First-principles data

Nb$_4$IrRhAl$_6$ [P$\bar{3}$m1] by PET-OMat-S (machine-learned potential) => transverse speed of sound in a polycrystal 3.627 km/s, elastic Debye temperature 478.2 K